CN$_2$Ta$_2$Ti (space group Pm, monoclinic); TPSS (remark: doubtful: it includes the strain energy of another functional's geometry); formation energy -0.93 eV/atom
MnCoAs (space group F-43m); PET-OMat-S (machine-learned potential); volume 14.0 Å³/atom
FeLi$_4$O$_4$Zn (space group P-3m1, trigonal), superlattice with 1/1 periodicity; WC; density of states within about 0.4 eV of the Fermi level 0.174 states/eV per atom; spin polarisation near the Fermi level -100 %; largest spin moment on one atom 3.526 μB
AsBaPt (space group P6$_3$/mmc, hexagonal); PET-OMAD-S (machine-learned potential); formation energy -0.94 eV/atom